Calculated properties

SG4 predicts that Hg2Pb2S3Te [Amm2, #38] (remark: doubtful) has an electron effective mass of 0.27 electron masses. rVV10 gives C2P2O6S2 [C2/c, #15] (P = 6 GPa) (remark: doubtful: two programs disagree under rVV10) an electron effective mass of 1.08 electron masses.